[r2SCAN+rVV10] Ir(111), with a quarter layer of O in fcc hollows (2×2), C atom (in C5H4N; bonded to N and C, and to O of the surface) of reacted pyridine (split into C5H4N (on Ir and O) and H (on Ir)), coverage 0.98 per nm² (remark: other products may be lower): C–N bond length = 1.37 Å, carbon–carbon bond length = 1.41 Å, distance from adsorbate C to the bonded surface O atom = 1.29 Å, height along the surface normal, measured from the adsorbate-free slab's topmost heavy atom = 1.5 Å
[PBEsol at r2SCAN's lattice] beta-Si3N4, (C(Si) + Hf(Si)) complex, charge 0, C1 but nearly Cs symmetry: shortest C–N bond length at the defect = 1.350 Å
[r2SCAN meta-GGA] α-quartz SiO2 (space group P3221), C on O's site next to N on O's site, charge 0, C1 symmetry: carbon–nitrogen bond distance in the defect center = 1.472 Å, net spin magnetic moment = 1 Bohr magnetons
[PBEsol at r2SCAN's lattice] wurtzite AlN (space group P63mc), interstitial C, charge +2, C3v symmetry: carbon–nitrogen bond distance in the defect center = 1.198 Å
[r2SCAN meta-GGA] alpha-Al2O3, (C(O) + N(O)) complex, charge +3, C1 symmetry: carbon–nitrogen bond distance in the defect center = 1.285 Å, net spin magnetic moment = 0 Bohr magnetons
[HSE06 at r2SCAN's lattice] m-HfO2, (C(O) + N(O)) complex, charge +2, at a 3-fold site of O, C1 symmetry: carbon–nitrogen bond distance in the defect center = 1.233 Å
[RPBE at r2SCAN's lattice] β-Ga2O3, (C(O) + N(O)) complex, charge -1, at a 3-fold site of O, C1 but nearly Cs symmetry: carbon–nitrogen bond distance in the defect center = 1.553 Å
[r2SCAN+rVV10] hydroxylated bixbyite Y2O3(111), with 3.1 bridging OH per nm², C atom (in C6H6N; bonded to N and 2 C, and to Y of the surface) of the adsorbed product of the step OH* + aniline → NHPh* + H2O, coverage 0.52 per nm² (remark: the product may have lower forms): C–N bond length = 1.35 Å, carbon–carbon bond length = 1.43 Å, distance from adsorbate C to the bonded surface Y atom = 3.06 Å, height along the surface normal, measured from the adsorbate-free slab's topmost heavy atom = 1.0 Å
[r2SCAN+rVV10] clean Cu(111), C atom (bonded to 2 N, and to Cu of the surface) of intact adsorbed 1,3-dimethylimidazol-2-ylidene, coverage 1.14 per nm²: C–N bond length = 1.37 Å, distance from adsorbate C to the bonded surface Cu atom = 1.98 Å, height along the surface normal, measured from the adsorbate-free slab's topmost heavy atom = 2.3 Å